Simulation summary

r2SCAN predicts that IrRh₄Al₅ (P4/m, No. 83) (remark: doubtful: it includes the strain energy of another functional's geometry) has a ΔHf of -1.2 eV atom⁻¹. PBE+U gives Cr₃AsF₁₂ (Im3̄m, No. 229) a lattice constant a of 7.882 Å.